Calculated properties

ferroelectric orthorhombic (Pca2_1) Hf₀.₅Zr₀.₅O₂(111) sandwiched between short-circuited Rh(111) electrodes, 6 cation planes thick, ordered alloy, fcc Rh strained to fit the film, abrupt single-domain model, polarization counted from cubic fluorite, with 1/2 H added for each outermost cation at its top interface, polarized away from the top interface | PBEsol with a finer k-mesh on r2SCAN+rVV10 geometries (remark: not checked against measurements; includes any change in the interface's reconstruction) | energy change from the stoichiometric interface, relative to H₂ at 0 K, uncorrected: -0.33 eV per H added
(001)-oriented polar orthorhombic ZrO₂ (space group Pca2_1) between short-circuited (110)-oriented tungsten electrodes, 8 cation planes thick, bcc W strained to fit the film, abrupt single-domain model, polarization counted from cubic fluorite, with 1/2 H added for each outermost cation at its top interface, polarized away from the top interface | LDA on r2SCAN+rVV10 geometries (remark: not checked against measurements; includes any change in the interface's reconstruction) | energy change from the stoichiometric interface, relative to H₂ at 0 K, uncorrected: -0.69 eV per H added
MFM capacitor at V = 0 (film: Pca21 Hf₀.₅Zr₀.₅O₂ (001), both electrodes: TiN (111) with N termination), 8 cation planes thick, ordered alloy, rock-salt TiN strained to fit the film, abrupt single-domain model, polarization counted from cubic fluorite, with 1/2 H added for each outermost cation at its top interface, polarized toward the top interface | LDA on r2SCAN+rVV10 geometries (remark: not checked against measurements; an electrode reconstructed; an electrode reconstructed in the reference capacitor; includes any change in the interface's reconstruction) | energy change from the stoichiometric interface, relative to H₂ at 0 K, uncorrected: -0.93 eV per H added